| Compound | Method | Remark | Result |
|---|---|---|---|
| a single Al adatom at a B step (with a triangular microfacet) of Au(111) | r²SCAN+rVV10 | this method missed its lab check on barriers; the adatom is metastable, as it's lower once it enters or rearranges the surface; a lower route may have been missed | migration barrier along the step bottom, by hopping 0.185 eV |
| isolated Ni adatom on Ti(0001) at an A step (square microfacet) | DFT-PBEsol | the same calculation in r2SCAN+rVV10 missed its lab check on barriers | migration barrier along the step bottom, by hopping 0.376 eV; saddle-point energy for hopping down the step relative to the terrace-diffusion saddle point 1.145 eV; E_ES (exchange), descent saddle relative to terrace saddle 0.220 eV |
| a single Rh adatom at a close-packed step of V(110) | r²SCAN+rVV10 | this method missed its lab check on barriers; the adatom is metastable, as it's lower once it enters or rearranges the surface | migration barrier along the step bottom, by hopping 0.490 eV; downhill hopping barrier across the step, from the upper edge 1.608 eV; activation energy for step descent via the exchange mechanism, starting at the upper edge 0.348 eV |